WMo3Se2Te6 (P3m1), -1.2% biaxial strain in the (0001) plane by r2SCAN+rVV10 (remark: doubtful) => electron effective mass 0.74 electron masses
InGa3Al2P6 (Cm, #8) by GGA-PBEsol => electron effective mass 0.12 electron masses
Ge2Y2Te5 (P-3m1) by GGA-PBEsol => electron effective mass 0.17 electron masses
SnGeSi2O8 (Cmmm, #65) by RPBE+D3 => electron effective mass 0.28 electron masses
Li2PdS2 (Immm, #71) by GGA-PBE => electron effective mass 0.39 electron masses
w-AlN, +2% strain along [0001], no Poisson relaxation by GGA-PBEsol => electron effective mass 0.29 electron masses
SnSi2Ge3 (Cc) by r2SCAN+rVV10 => electron effective mass 0.27 electron masses
ordered GeS0.5Se0.5 (P2_1/c, #14) by r2SCAN+rVV10 => electron effective mass 0.28 electron masses
ordered Sn0.5Si0.5O2 (F-43m, #216) by GGA-PBEsol => electron effective mass 0.49 electron masses
zinc-blende GaP (F-43m, #216) by DFT-LDA => electron effective mass 0.30 electron masses; vs observed: electron mass = 0.25 m_e (n-type, cyclotron mass, B along [100], pulsed-field cyclotron resonance)
BaMnO3 (R3m, #160), (0001) plane strained biaxially by +4.5% by optB88-vdW (remark: doubtful) => electron effective mass 3.80 electron masses
K2PtC2 (P-3m1, #164), +3% strain applied along the [11-20] axis by GLLB-SC (remark: doubtful) => electron effective mass 0.35 electron masses